{"compound": "Sr2Rh4AuSb3", "space_group": "P-4m2, tetragonal", "method": "DFT-r2SCAN", "volume [Å³/atom]": 22}
{"compound": "LaScCu2Si2", "space_group": "P-3m1", "method": "DFT-r2SCAN", "unscreened plasma energy of free electrons [eV]": 2.92, "least unscreened plasma energy over polarisations [eV]": 2.18, "lowest plasmon [eV]": 14.40, "sunlight absorbed by an opaque piece [%]": 51, "daylight through a 10 nm film [%]": 26, "width of hyperbolic range [eV]": 0.00}
{"compound": "Cu2HgSnSe2S2", "space_group": "Fmm2, orthorhombic", "method": "DFT-HSE06", "calculated band gap [eV]": 0.5}
{"compound": "K3Na2LiI6", "space_group": "C2/m, monoclinic", "method": "r2SCAN+rVV10", "calculated least direct gap [eV]": 4.48, "calculated band gap with spin-orbit coupling [eV]": 4.16}
{"compound": "Ca2Rh2O7", "space_group": "Fd-3m", "method": "DFT-HSE06", "sizes of the largest moments within atomic spheres (Rh) [μB]": 0.86, "sizes of the largest moments within atomic spheres (O) [μB]": 0.26}
{"compound": "Cs2OsCl4F2", "space_group": "I4/mmm, tetragonal", "method": "DFT-HSE06", "calculated least direct gap [eV]": 2.13}
{"compound": "VFe4Pt", "space_group": "F-43m, cubic", "method": "DFT-r2SCAN", "calculated band gap [eV]": 0.0}
{"compound": "Cs4RbKAs2", "space_group": "P-6m2, hexagonal", "method": "r2SCAN+rVV10", "energy above hull [meV/atom]": 1, "cohesive energy [eV/atom]": 1.84, "density [g/cm³]": 3.82}